Within r2SCAN, CsGaSe2O6 (R-3m) is found to have a formation energy of -1.41 eV/atom.
Within PBEsol, SnPbO3 (R3c) is found to have a formation energy of -1.45 eV/atom.
Within rev-vdW-DF2, NbBr2F2 (I4/mmm) is found to have a formation energy of -1.89 eV/atom.
CaTlP (P63/mmc) was studied in r²SCAN+rVV10, where its formation energy equals -0.65 eV/atom.
Within rev-vdW-DF2, Na3HS (R-3c) is found to have a formation energy of -0.74 eV/atom.
Within r2SCAN, TbNaSi2O6 (P-1) is found to have a formation energy of -3.16 eV/atom.
Within r2SCAN, IrGdKH6 (F-43m) is found to have a formation energy of -0.48 eV/atom.
LuBa3Sb2O9 (Immm) was studied in r2SCAN, where its formation energy equals -2.70 eV/atom.
IrLi3 (Fm-3m) was studied in PBE, where its formation energy equals 0.05 eV/atom.
Within r²SCAN+rVV10, KGe3P3 (Pmc21) is found to have a formation energy of -0.24 eV/atom.
Within PBEsol, Mo3Zn2Li2N6 (P3m1) is found to have a formation energy of -0.56 eV/atom.
Within r²SCAN+rVV10, GeH3F (Cmc21) is found to have a formation energy of -0.58 eV/atom.
Zr2N2ICl (R-3m) was studied in r²SCAN+rVV10, where its formation energy equals -1.91 eV/atom.
Within PBEsol, SnZr3 (Pm-3m) is found to have a formation energy of -0.42 eV/atom.
CeTaN3 (R3c) was studied in r2SCAN, where its formation energy equals -1.52 eV/atom.
ScBeC (P63/mmc) was studied in r2SCAN, where its formation energy equals -0.52 eV/atom.
Ga2Mg (Imma) was studied in r2SCAN, where its formation energy equals -0.11 eV/atom. In the lab, Ga2Mg (phase not stated) shows a formation enthalpy of -27.72 kJ/mol (derived from measured fusion and liquid mixing enthalpies, fusion and mixing calorimetry).
Within r2SCAN, V2O5 (Pmc21) is found to have a formation energy of -2.46 eV/atom. Experiment gives V2O5 (Pmmn) a formation enthalpy of -1600 kJ/mol (298 K).
Within r2SCAN, Ca3Cu2FeN4 (P-4m2) is found to have a formation energy of -0.58 eV/atom.
delafossite AgTaN2 (R-3m) was studied in HSE06+D3, where its formation energy equals -0.50 eV/atom.
LiZr3O5N (P3m1) was studied in HSE06, where its formation energy equals -2.88 eV/atom.
Within PBE, Sn4HgSe4 (I-42m) is found to have a formation energy of -0.36 eV/atom.
Pd2BaP4 (I4/mmm) was studied in r2SCAN, where its formation energy equals -0.76 eV/atom.
MoCd2MgO6 (C2/m) was studied in r2SCAN, where its formation energy equals -1.94 eV/atom.